Calculated properties

* luzonite Ga₀.₇₅Al₀.₂₅As, point defect Coᵢ, chemically ordered alloy: DD-RSH-CAM nearest-neighbour distance d_NN of Co (neighbour: As), charge +2 2.51 Å, nearest-neighbour distance d_NN of Co (neighbour: Al), charge +1 2.56 Å